DFT results

NbLaSe₄ in P1̄, #2 by r2SCAN+rVV10 => formation enthalpy -1.46 eV/atom
MoCoNi₂O₆ in P2/c, #13 by r2SCAN+U => magnetization M 0.00 μB per atom
InBi₂Te₃ in P3̄m1, #164 by r2SCAN+rVV10 => mean atomic volume 33.3 Å^3/atom
Zn₃BaO₄ in P6₅22, #179 by r²SCAN => mean atomic volume 14.2 Å^3/atom
Fe₂CuGeC₂O₄F₁₂ in C2/c, #15 by r2SCAN+rVV10 => shear elastic modulus 26 GPa, modulus of elasticity 68 GPa
TcNdAsO in P4/nmm, #129 by r²SCAN (remark: 4f moments left out; the magnetic order is undecided) => maximum local moment m_max 0.73 μ_B, magnetization 0.13 T, unsigned degree of spin polarisation at EF 14 %, FM stabilisation energy against the most favourable competing order 0.0 meV per magnetic atom
AlNiSi in P6̄2m, #189 by r²SCAN => average energy of the filled Ni d states -2.86 eV
AgVO₅N in P2₁/m, #11 by HSE06+D3 => computed Eg^dir 3.18 eV, calculated density 4.08 g/cm³
beta-PtO2 in Pnnm, no spin by r²SCAN => mean atomic volume 10.7 Å^3/atom
hexagonal MnSb(101̄1) by r²SCAN => surface energy γ 0.79 J m⁻²
Ge3As6S in C2/m by r2SCAN+rVV10 => mean atomic volume 24.4 Å^3/atom
ordered Co₂Ge₀.₅Si₀.₅ in Pbam, #55 by PBEsol => mean atomic volume 10.7 Å^3/atom